Calculated properties

Within DFT-r2SCAN, Mo2Ni21B7 [Fm-3m] is found to have a bulk modulus of 262 GPa.
Within r²SCAN+U, perovskite CdVO3 is found to have a largest atomic moment of 0.79 μB, a magnetisation of 0.00 T and a lead of parallel spins over the best other order of -19 meV per magnetic atom.
Within r²SCAN0, BaZn7Pd8F48 [P-1] is found to have a calculated band gap of 5.13 eV.
Lu2HfCO2 [P63/mmc] was studied in DFT-r2SCAN, where its formation energy equals -2.12 eV/atom.
Within r²SCAN+U, WAs2O7 [P21] is found to have a mass that the first step gives off as O2 of 3.6 %.
SrCuAl3 [I4mm] was studied in DFT-r2SCAN, where its formation energy equals -0.30 eV/atom.
Within r²SCANh, Bi4Ge5O14(CO4) [Pm] is found to have a formation energy of -1.55 eV/atom.
The (010) surface plane of Zn3GaS4Cl [Cmc21] was studied in r²SCAN+rVV10, where its surface energy equals 0.12 J/m2.
The (100) surface plane of NdScO3 [Pnma] (against: InP) was studied in band alignment (HSE06, as a correction to r²SCAN) (remark: 4f levels left out), where its barrier for electrons from InP by HSE06 equals 3.31 eV, its barrier for holes from InP by HSE06 equals 1.49 eV and its limiting barrier from InP by HSE06 at the most stable face equals 1.49 eV.
Within TASK, Dy7O9F3 [R3] (remark: 4f levels left out) is found to have a calculated excess of the least direct gap over the band gap in TASK of 0.00 eV.
Within DFT-r2SCAN, MgPdSi [Pnma] is found to have a volume of 16.1 Å³/atom.
The (110) surface plane of Ba4BiSe3 [Pm-3m] was studied in r²SCAN+rVV10, where its work function equals 3.55 eV.